Within r²SCAN+rVV10, HfCl4 adsorbed on a full inhibitor layer of acetic acid (bound by AcOH + OH* → C2H3O2* + H2O; 0.7 per nm²) on methylated amorphous SiO2 with 2.8 × 10¹⁴ Si-CH3/cm² and 1.4 × 10¹⁴ OH/cm² (SiOCH model) (simulation cell cross-section 1.45 nm²) (remark: one patch of a glass that a learned potential made; the slab may have a lower form) is found to have a d_min(Hf_molecule–O_inhibitor) of 2.24 Å, an elevation of the precursor's Hf above the highest non-hydrogen atom of the undisturbed layer of 0.1 Å and a net QTAIM (Bader) charge of the adsorbed species of -0.06 e.